Relaxed structures from a DFT study of Ni substituting for Al at the Σ3 (111)[1-10] symmetric tilt grain boundary in CsCl-type RuAl

They can include metastable forms and reference structures, such as a clean host or a free molecule. Learned potentials proposed many of the starting structures, and made any amorphous part.

A bicrystal and its third vector (Al55NiRu56, net moment 0.8 μB), relaxed in r2SCAN:
112
Lattice="8.4373 0 0 4.2186 7.3069 0 0 0 24.9326" pbc="T T T"
Al 8.437 1.218 0.003
Al 6.329 4.871 0.003
Al 10.546 4.871 0.003
Ru 2.11 0.001 1.162
Ru 6.327 0.001 1.162
Ru 4.219 3.652 1.162
Ru 8.437 3.653 1.156
Al 2.106 2.437 1.958
Al 6.331 2.437 1.958
Al 4.219 6.089 1.958
Al 8.437 6.085 1.958
Ru 4.219 1.218 2.604
Ru 8.437 1.214 2.613
Ru 6.325 4.873 2.613
Ru 10.55 4.873 2.613
Al 8.438 3.653 3.747
Al 2.11 0 3.753
Al 6.327 0 3.753
Al 4.219 3.652 3.753
Ru 2.109 2.436 4.486
Ru 6.329 2.436 4.486
Ru 4.219 6.089 4.491
Ru 8.438 6.088 4.486
Al 4.219 1.218 5.35
Al 8.438 1.216 5.364
Al 6.327 4.872 5.364
Al 10.548 4.872 5.364
Ru 2.118 0.005 6.244
Ru 6.32 0.005 6.244
Ru 4.219 3.644 6.244
Ru 8.438 3.653 6.235
Al 2.112 2.434 7.12
Al 6.326 2.434 7.12
Al 4.219 6.089 7.114
Al 8.438 6.092 7.12
Ru 4.219 1.218 8.024
Ru 8.438 1.223 7.994
Ru 6.333 4.869 7.994
Ru 10.542 4.869 7.994
Al 4.219 3.656 8.726
Al 8.437 3.653 8.727
Al 6.326 7.305 8.726
Al 10.549 7.306 8.726
Ru 2.127 2.426 9.854
Ru 6.312 2.426 9.854
Ru 4.22 6.089 9.854
Ru 8.438 6.108 9.854
Al 8.438 1.21 10.521
Al 6.322 4.875 10.521
Al 10.554 4.875 10.521
Ni 4.22 1.218 10.605
Ru 2.161 0.029 11.295
Ru 6.278 0.029 11.295
Ru 4.219 3.595 11.295
Ru 8.438 3.653 11.307
Al 4.219 6.089 12.429
Al 2.119 2.43 12.454
Al 6.318 2.429 12.453
Al 8.437 6.101 12.453
Ru 4.218 3.658 13.609
Ru 8.436 3.653 13.626
Ru 6.323 7.305 13.609
Ru 10.55 7.304 13.609
Al 4.218 1.218 14.398
Al 8.437 1.218 14.411
Al 6.327 4.871 14.411
Al 10.545 4.871 14.411
Ru 4.218 6.089 15.05
Ru 2.112 2.433 15.061
Ru 6.324 2.434 15.06
Ru 8.436 6.093 15.06
Al 2.108 0 16.205
Al 6.328 0 16.204
Al 4.218 3.654 16.204
Al 8.437 3.653 16.209
Ru 4.219 1.218 16.938
Ru 8.437 1.217 16.938
Ru 6.327 4.872 16.938
Ru 10.547 4.872 16.938
Al 2.109 2.436 17.814
Al 6.328 2.436 17.814
Al 4.218 6.089 17.812
Al 8.437 6.089 17.814
Ru 2.109 0 18.693
Ru 6.328 0 18.693
Ru 4.218 3.654 18.693
Ru 8.437 3.653 18.694
Al 4.219 1.218 19.569
Al 8.437 1.218 19.571
Al 6.328 4.871 19.571
Al 10.546 4.871 19.571
Ru 2.109 2.435 20.447
Ru 6.328 2.436 20.448
Ru 4.218 6.089 20.447
Ru 8.437 6.089 20.448
Al 2.109 0 21.18
Al 6.328 0 21.18
Al 4.218 3.654 21.18
Al 8.437 3.653 21.18
Ru 4.218 1.218 22.325
Ru 8.437 1.217 22.328
Ru 6.327 4.871 22.328
Ru 10.547 4.871 22.328
Al 2.11 2.435 22.976
Al 6.327 2.435 22.976
Al 4.219 6.089 22.975
Al 8.437 6.09 22.976
Ru 2.108 -0.001 23.774
Ru 6.329 -0.001 23.774
Ru 4.219 3.654 23.774
Ru 8.437 3.653 23.769
Al 4.219 1.218 24.929

A bicrystal and its third vector (Al27NiRu28, net moment 1.1 μB), relaxed in r2SCAN:
56
Lattice="4.2186 0 0 0 7.3069 0.0009 -0.0001 0.0029 24.8971" pbc="T T T"
Al 0 1.221 0.005
Al 2.11 4.872 0.007
Ru 2.11 0.002 1.162
Ru 0.001 3.655 1.161
Al 2.11 2.439 1.959
Al 0.001 6.09 1.96
Ru 0.001 1.22 2.614
Ru 2.11 4.877 2.617
Al 0.001 3.655 3.75
Al 2.11 0.003 3.752
Ru 2.11 2.438 4.489
Ru 0.001 6.091 4.493
Al 0.001 1.218 5.357
Al 2.11 4.875 5.364
Ru 2.11 0.012 6.247
Ru 0.001 3.646 6.24
Al 2.11 2.434 7.119
Al 0.001 6.095 7.114
Ru 0.001 1.224 8.035
Ru 2.11 4.868 7.993
Al 0.001 3.662 8.724
Al 2.11 7.303 8.724
Ru 2.11 2.414 9.829
Ru 0.001 6.115 9.846
Al 2.11 4.871 10.517
Ni 0.001 1.218 10.606
Ru 2.11 0.044 11.267
Ru 0.001 3.6 11.279
Al 2.11 2.42 12.42
Al 0 6.109 12.412
Ru 0 3.662 13.591
Ru 2.109 7.306 13.58
Al 0 1.224 14.369
Al 2.109 4.877 14.382
Ru 2.109 2.441 15.03
Ru 0 6.099 15.024
Al 2.109 0.008 16.174
Al 0 3.662 16.178
Ru 0 1.225 16.908
Ru 2.109 4.88 16.909
Al 2.109 2.443 17.784
Al 0 6.096 17.782
Ru 2.109 0.007 18.662
Ru 0 3.661 18.664
Al 0 1.225 19.54
Al 2.109 4.877 19.542
Ru 2.109 2.441 20.418
Ru 0 6.096 20.416
Al 2.109 0.006 21.149
Al 0 3.66 21.15
Ru 0 1.224 22.297
Ru 2.109 4.879 22.296
Al 2.109 2.444 22.947
Al 0 6.095 22.945
Ru 2.109 0.008 23.741
Ru 0 3.661 23.74

A bicrystal and its third vector (Al13NiRu14, net moment 0.9 μB), relaxed in r2SCAN:
28
Lattice="4.2186 0 0.0001 2.1093 3.6535 0.0003 0.0008 0.0018 24.8294" pbc="T T T"
Al 4.218 1.22 0.013
Ru 2.108 0.002 1.163
Al 2.108 2.438 1.965
Ru 4.218 1.22 2.622
Al 2.109 0.002 3.749
Ru 2.109 2.438 4.501
Al 4.218 1.22 5.372
Ru 2.109 0.002 6.242
Al 2.109 2.438 7.111
Ru 4.218 1.22 8.052
Al 2.109 0.002 8.704
Ru 2.108 2.439 9.81
Ni 4.218 1.222 10.623
Ru 2.108 0.004 11.205
Al 2.109 2.44 12.355
Ru 2.109 0.005 13.521
Al 4.218 1.223 14.31
Ru 2.109 2.441 14.964
Al 2.109 0.006 16.113
Ru 4.218 1.223 16.844
Al 2.109 2.441 17.719
Ru 2.109 0.006 18.599
Al 4.219 1.224 19.476
Ru 2.109 2.441 20.353
Al 2.109 0.006 21.084
Ru 4.219 1.224 22.236
Al 2.109 2.441 22.882
Ru 2.109 0.006 23.674
